First-principles data

[PBE] Cs2TiGe3O9 (P63/m, no. 176), neutral point defect Va_Ge, 30-site supercell: calculated largest energy gap near the Fermi level = 1.759 eV, calculated energy gap between occupied and unoccupied states = 0.000 eV
[HSE06@PBE] BaSr3F8 (Pm-3m): calculated largest energy gap near the Fermi level = 8.650 eV, calculated energy gap between occupied and unoccupied states = 8.650 eV
[LDA] Zn2SSe (R3m), Mg substituting for Zn (next to 3 S and 1 Se), 1 in 14: calculated largest energy gap near the Fermi level = 1.644 eV, calculated energy gap between occupied and unoccupied states = 1.644 eV
[PBEsol] Hf2PtNiGe2 (P-4m2), Ag substituting for Ni, 1 in 4: calculated largest energy gap near the Fermi level = 0.310 eV, calculated energy gap between occupied and unoccupied states = 0.000 eV
[PBEsol] ordered Ga0.75Al0.25As (P-4m2, no. 115), point defect Si_Ga (site 1 of 2), +1% biaxial strain in the (001) plane, 1/12 doping: calculated largest energy gap near the Fermi level = 0.483 eV, calculated energy gap between occupied and unoccupied states = 0.000 eV; vs experiment: Ga0.75Al0.25As (alloy, F-43m): band gap 1.81 eV (film, 300 K, direct, reflectivity)
[HSE06] ScGaAlN3 (P3m1, no. 156), neutral point defect Ga_Al, 24-site supercell: calculated largest energy gap near the Fermi level = 2.530 eV, calculated energy gap between occupied and unoccupied states = 2.530 eV
[PBE] Te5Se7 (P1, no. 1), neutral point defect Va_Te (site 2 of 5), 36-site supercell: calculated largest energy gap near the Fermi level = 0.241 eV, calculated energy gap between occupied and unoccupied states = 0.241 eV
[HSE06] Ag3CuI4 (P-43m), neutral H interstitial, 32-atom cell: calculated largest energy gap near the Fermi level = 1.599 eV, calculated energy gap between occupied and unoccupied states = 0.714 eV, M_tot per cell = 1 Bohr magnetons, largest on-site spin moment = 0.107 Bohr magnetons
[rev-vdW-DF2] ordered InSe0.5S0.5 (R3m, no. 160), neutral point defect Va_Se, 28-site supercell: calculated largest energy gap near the Fermi level = 0.766 eV, calculated energy gap between occupied and unoccupied states = 0.766 eV
[LAK] ordered In0.5Al0.5As0.25P0.25Sb0.5 (Pmm2, no. 25): calculated largest energy gap near the Fermi level = 0.730 eV, calculated energy gap between occupied and unoccupied states = 0.730 eV
[PBEsol] zincblende gallium(III) nitride, neutral point defect Va_N, 32-site supercell: calculated largest energy gap near the Fermi level = 2.424 eV, calculated energy gap between occupied and unoccupied states = 0.000 eV; vs experiment: undoped GaN (zincblende, F-43m): band gap 3.23 eV (298 K)
[r2SCAN+rVV10] antimony selenoiodide (SbSeI) (Pnma, no. 62), point defect As_Se, 1 in every 8 substituted: calculated largest energy gap near the Fermi level = 1.275 eV, calculated energy gap between occupied and unoccupied states = 0.000 eV; vs experiment: undoped SbSeI (Pnma): band gap 1.7 eV